MoIn2SbO8 in Cmmm; DFT-HSE06 (remark: not the ground state); formation energy: -1.65 eV atom⁻¹